When the As1 Cd2 Ge2 P3 (310) surface in C2, #5 is calculated with r2SCAN (remark: may be polar), the surface energy is 0.77 J/m2. We ran r2SCAN on the Al4 Sr3 Zn1 (010) surface in Pmmn, #59 and found that its surface energy is 0.69 J/m2. We ran r2SCAN+U on the (130) surface plane of FeOF (iron oxyfluoride) in P42/m, #84 and found that its surface energy is 0.56 J/m2. When the C2 Ga1 Hf3 (10-10) surface in P63/mmc, #194 is calculated with r2SCAN, the surface energy is 2.08 J/m2. We ran r2SCAN on the Nb5 Si4 (100) surface in P41212, #92 and found that its surface energy is 2.09 J/m2. We ran r2SCAN+rVV10 on the Ba3 La1 O4 (01-12) surface in R-3m, #166 and found that its surface energy is 0.75 J/m2. We ran r2SCAN on the Au1 O2 Sc1 (01-12) surface in R-3m, #166 and found that its surface energy is 0.82 J/m2. When the Al3 Ca3 Nb1 O14 Si2 (10-10) surface in P321, #150 is calculated with r2SCAN, the surface energy is 1.11 J/m2. We ran r2SCAN+rVV10 on the As3 Ga5 Se3 (121) surface in Pmm2, #25 and found that its surface energy is 0.79 J/m2. We ran r2SCAN on the Ir5 Mn3 (021) surface in Cmmm, #65 and found that its surface energy is 2.65 J/m2. When the (20-21) surface of Y5Si3C in P63/mcm is calculated with r2SCAN, the surface energy is 1.20 J/m2. We ran r2SCAN on the pyrochlore samarium dititanate (331) surface and found that its surface energy is 1.16 J/m2. We ran r2SCAN on the Cs1 In1 S2 (111) surface in C2/c, #15 and found that its surface energy is 0.35 J/m2. When the In1 O1 Sc2 (010) surface in Cmcm, #63 is calculated with r2SCAN, the surface energy is 1.02 J/m2. When the (114) surface of Fe7Ga in I4/mmm is calculated with r2SCAN, the surface energy is 2.30 J/m2. When the (010) surface plane of SrGa2O4 (strontium gallate) in P21/c, #14 is calculated with r2SCAN, the surface energy is 1.24 J/m2. We ran r2SCAN on the As1 Ni1 Ta2 (012) surface in P21/m, #11 (ISPIN = 1) and found that its surface energy is 1.88 J/m2. When the Ba4 Bi3 O10 (101) surface in I4/mmm, #139 is calculated with r2SCAN (remark: perhaps lowered by a distortion), the surface energy is 0.49 J/m2. When the Ca2 Pr1 Zn1 (001) surface in I4/mmm, #139 is calculated with r2SCAN+rVV10, the surface energy is 0.64 J/m2. When the La2 O5 Sr2 (001) surface in Cmcm, #63 is calculated with r2SCAN, the surface energy is 0.82 J/m2. We ran r2SCAN on the (213) surface of SrLa2Te4 in I-42d and found that its surface energy is 0.53 J/m2. We ran PBEsol on the Cr1 Nb1 Si1 (21-31) surface in P-62m, #189 (ISPIN = 1) and found that its surface energy is 3.07 J/m2. We ran r2SCAN+rVV10 on the Ca1 Ge4 O12 Y2 (021) surface in Cmme, #67 and found that its surface energy is 1.34 J/m2. We ran r2SCAN on the (10-1) surface of Ho2Mo2C3 in C2/m and found that its surface energy is 2.22 J/m2. We ran r2SCAN on the (0001) surface of ZnTi3N2 in P63/mmc and found that its surface energy is 1.92 J/m2. When the (112) surface of La2MgZrO6 in P21/c is calculated with r2SCAN+rVV10, the surface energy is 1.45 J/m2. We ran r2SCAN on the Al1 C2 Hf4 (001) surface in Cmcm, #63 and found that its surface energy is 2.08 J/m2. When the Co2 Hf3 In3 (11-20) surface in P-62m, #189 is calculated with r2SCAN, the surface energy is 1.70 J/m2. When the Ga2 Ge1 Te1 (102) surface in I-42d, #122 is calculated with r2SCAN+rVV10, the surface energy is 0.76 J/m2. When the O6 Pb1 Ti2 (001) surface in C2/m, #12 is calculated with r2SCAN, the surface energy is 1.03 J/m2. When the (201) surface of Hf2Pd3P3 in Pnma is calculated with PBEsol, the surface energy is 1.51 J/m2. We ran r2SCAN on the C4 In1 Ti3 (221) surface in Pm-3m, #221 and found that its surface energy is 0.98 J/m2.